Simulation summary

compound	system	functional	remark	result
porous organosilicate glass (SiCOH) with a CH3:Si ratio of 2:3 (Si27C18O45H54 model)	one NH3 molecule, at one cell's bottleneck, centred 2.65 Å from the nearest atom of the undisturbed glass, closest contact N to H 2.60 Å	r2SCAN+rVV10	not checked against measurements; the glass is a bond-switching model	permeation barrier (highest point on the lowest-barrier path through the glass, relative to the free gas) -0.22 eV; activation energy for diffusion, from the most stable site to the top of the easiest path through the glass 0.15 eV; ΔE_ZPE for the barrier to permeation 0.03 eV
low-density amorphous SiO2	one triplet O2 molecule, at one cell's bottleneck, centred 3.41 Å from the nearest atom of the undisturbed glass, closest contact O to O 3.04 Å	rev-vdW-DF2 on r2SCAN+rVV10 geometries	not checked against measurements; the glass is a bond-switching model; the search can miss sites where the gas takes an electron or reacts; the top is approximate, as no saddle converged	permeation barrier (highest point on the lowest-barrier path through the glass, relative to the free gas) -0.13 eV; activation energy for diffusion, from the most stable site to the top of the easiest path through the glass 0.12 eV